Simulation summary

Σ59 (553)[1-10] symmetric tilt grain boundary in fcc Rh by r2SCAN + Landauer transport (remark: this method missed its lab check) → areal resistance 0.376 fΩ m², mean electron reflectivity 45.7 %, Landauer conductance per unit area 1.217 ×10¹⁵ S/m²
the Σ51 (117)[1-10] symmetric tilt grain boundary in bcc W by LAK + Landauer transport (remark: the same calculation in r2SCAN missed its lab check) → areal resistance 1.26 fΩ m², mean electron reflectivity 49.4 %, Landauer conductance per unit area 0.3920 ×10¹⁵ S/m²
asymmetric 21.8° grain boundary (1 -5 3)/(1 -17 5) (Σ21) in bcc Mo by LAK + Landauer transport (remark: the same calculation in r2SCAN missed its lab check) → areal resistance 0.893 fΩ m², average electron reflection coefficient, incident from the (1 $\bar{5}$ 3) grain 50.4 %, average electron reflection coefficient, incident from the (1 $\bar{1}$7 5) grain 51.9 %, Landauer conductance per unit area 0.5727 ×10¹⁵ S/m²
the fcc Ir(111) / 12.1 S atoms per nm² / fcc Ir(111) junction, listed from the bottom up, close-packed rows parallel, the two leads aligned by PBEsol + SOC + Landauer transport (remark: the same calculation in r2SCAN missed its lab check on sharp joins of pure metals; an idealized interface) → areal resistance 0.878 fΩ m², mean electron reflectivity 61.4 %, Landauer conductance per unit area 0.6993 ×10¹⁵ S/m²